Calculated properties

Crystal	Symmetry	Case	Theory	Work function Φ [eV]
Sc2WRu5B2	P4/mbm, No. 127	(100)-oriented surface	r2SCAN	3.88
Ti2MoTe2S4	P6_3/mmc, No. 194	(0001)-oriented surface	r2SCAN+rVV10	5.83
VCu	P4/nmm, No. 129	(103)-oriented surface	r2SCAN	4.21
YHf2Re6	I4_1/amd, No. 141	(103)-oriented surface	r2SCAN	2.93
NbGe	P2_13, No. 198	(100)-oriented surface	r2SCAN	4.08
LiVIr2	Fm-3m	(210) surface	r2SCAN+rVV10	3.85
Ni3Cu6Ag2Au2Al6	I4/mmm, No. 139	(001)-oriented surface, non-spin-polarized	r2SCAN	4.16
Ta2CuGeSi2As	P4/nmm, No. 129	(001)-oriented surface	r2SCAN	5.15